First-principles data

Task: estimate the HSE12s result for BeCo2Si [P4/mmm].
Answer: theoretical bandgap energy 0.00 eV

Task: estimate the GW (G0W0 from HSE06) result for Cd2Zn4S5Te [P3] (-1.5% biaxial strain in the (0001) plane).
Answer: theoretical bandgap energy 3.08 eV

Task: estimate the r2SCAN-L result for TbOF [Cmme].
Answer: theoretical bandgap energy 0.96 eV

Q: What does hybrid DFT (HSE06) give for Ag2Sb2MnSe6 [C2] (C2 order with 44% unlike pairs)?
A: The theoretical bandgap energy is 0.00 eV.

Task: estimate the vdW-DF2 result for BaRu2Ga5 [Immm].
Answer: theoretical bandgap energy 0.00 eV

Q: What does DFT (LDA) give for lead(IV) sulfide [P6_3mc] (remark: doubtful: the gap is so narrow that the bands may be crossed or inverted)?
A: The theoretical bandgap energy is 0.02 eV.

Task: estimate the revPBE0 result for Tl3TeO3F3 [R3].
Answer: theoretical bandgap energy 4.66 eV

Task: estimate the hybrid DFT (HSE06) result for C5FeS5 [C2/c] (at 6 GPa).
Answer: theoretical bandgap energy 2.01 eV